Computed values

* amorphous mixed oxide of indium, gallium and zinc in the atomic proportions 2:2:1, O atom (bonded to 3 In at 2.04 to 2.08 Å), no defects, quench #3: r²SCAN with semicore states (remark: such values missed their lab check; a learned potential made the glass) quadrupole coupling C_Q of ¹⁷O 4.82 MHz
* reaction Mo(CH3C(CH2)(CH3)N)((CH3)3CN)Cl2* → Mo((CH3)3CN)Cl2* + CH3C(CH2)(CH3)N* on Mo(110): RPBE//rev-vdW-DF2 (remark: this method puts whole depositions too far uphill; a bond is so stretched that an adsorbate may be little more than its pieces) reaction energy (each species adsorbed separately) -0.44 eV